With BLYP, we obtain for sylvanite AuAgTe4 a formation energy of -0.08 eV/atom.